DFT results

According to DFT-r2SCAN, an O vacancy with added N near the interface of monoclinic HfO2(001) on amorphous SiO2 (0.2 Å into the monoclinic HfO2 from interface 1) (remark: one site in one model; shallow levels aren't counted; includes a wider rearrangement of the stack) has a favored charge state at E_F = E_V of monoclinic HfO2 of 3 e and a charge state of lowest formation energy, Fermi level at the CBM of monoclinic HfO2 of -1 e.